- amorphous HfO₂ with 6.7 OH/nm², tetrakis(dimethylamido)hafnium adsorbed on a full inhibitor layer of benzoic acid (bound by PhCOOH + OH* → C7H5O2* + H2O; 5.0 per nm²), 1.19 nm² slab cell, gas phase at 10 Pa: transition-state theory on optB88-vdW//r2SCAN+rVV10 (remark: not checked against measurements; one patch of a glass that a learned potential made; with estimated vibrations) log10 θ_eq of the intact molecule at 250 °C, neglecting reactions -6.3
- TiN(111) terminated by a full O overlayer where the next N plane would sit, with one H per three O, bis(ethylbenzene)molybdenum adsorbed, 1.62 nm² slab cell, gas phase at 10 Pa: transition-state theory on rev-vdW-DF2//r2SCAN+rVV10 (remark: not checked against measurements) log10 θ_eq of the intact molecule at 250 °C, neglecting reactions -4.1
- amorphous SiO₂ with 4.1 OH/nm², hydridodimethylaluminium adsorbed on a full inhibitor layer of (dimethylamino)trimethylsilane (bound by SiMe3(NMe2) + H* → SiC3H9* + C2H7N; 2.8 per nm²), 1.45 nm² slab cell, gas phase at 10 Pa: transition-state theory on ωB97M-V//r2SCAN+rVV10 (remark: not checked against measurements; one patch of a glass that a learned potential made; the slab has a lower form; with estimated vibrations) log10 θ_eq of the intact molecule at 250 °C, neglecting reactions -6.6
- W(110), with half a layer of O in threefold hollows (2×1), bis(cyclopentadienyl)ruthenium adsorbed, 1.13 nm² cell, gas at 10 Pa: transition-state theory on rev-vdW-DF2//r2SCAN+rVV10 (remark: not checked against measurements) log10 θ_eq of the intact molecule at 250 °C, neglecting reactions -7.0
- bare Cu(111) surface, tetrakis(dimethylamido)hafnium adsorbed on a full inhibitor layer of 1,3-diisopropylimidazol-2-ylidene (bound by IiPr → IiPr*; 1.3 per nm²), less one molecule per cell,, 1.48 nm² slab cell, gas phase at 10 Pa: transition-state theory on optB88-vdW//r2SCAN+rVV10 (remark: not checked against measurements; with estimated vibrations) log10 θ_eq of the intact molecule at 250 °C, neglecting reactions -6.3